Simulation summary

According to scalar-relativistic r2SCAN, an isolated pair of neutral Co and Pt atoms (lowest electronic state found, positive if the Pt end is positive) has a net electric dipole at a pair distance of 0.35 Å of 0.17 D, a net electric dipole at a pair distance of 0.4 Å of 1.98 D, a net electric dipole at a pair distance of 0.45 Å of 3.05 D, a net electric dipole at a pair distance of 0.5 Å of 3.78 D, a net electric dipole at a pair distance of 0.6 Å of 0.73 D and a net electric dipole at a pair distance of 0.7 Å of 0.22 D. According to RPBE on r2SCAN geometries, a Ru dopant on a N site in AlTiN2 (space group I4_1/amd) (an ordered alloy) (remark: not checked against measurements) has a defect formation energy of dissolved Ru, chemical potentials set by bulk Ru and N2 of 7.96 eV.